Simulation summary

Compound & Symmetry & System & Theory & Result & measured \\
\hline
CuPt-ordered InGaP2 & R3m & +1.5% uniaxial strain along [0001] & GLLB-SC & average electron effective mass 0.11 m₀ & InGaP2 (partially ordered, R3m): electron mass = 0.08 m_e (film, from linear shift of interface free-electron to acceptor line in GaAs/InGaP2 heterostructure, magneto-photoluminescence) \\
BiTeI & - & two-dimensional structure & r2SCAN & theoretical E$_{gap}$ 1.82 eV & - \\